Formula & Case & Method & Remark & Pd 3d5/2 binding energy (referenced to the Fermi level, calibrated to one measured line) [eV] & ΔE$_{B}$(Pd 3d5/2) relative to the substrate line [eV] & Initial-state contribution to the Pd 3d5/2 core-level shift relative to the substrate peak [eV] & Final-state relaxation term in BE(Pd 3d5/2) − BE(substrate Pd 3d5/2) [eV] \\
\hline
bare Pd(111) & surface Pd atom (bonded to 9 Pd, and to C and Mo of the adsorbate; level with the adsorbate-free surface's top heavy atom; one of 2 alike) beside reacted Mo(CO)6 (split into C5MoO5 (on Pd) and CO (on Pd)), coverage 0.95 per nm² & r2SCAN ΔSCF on r2SCAN+rVV10 geometries & its lab check passed, but had no case like this; other products may be lower & 335.63 & 0.54 & 0.34 & 0.20 \\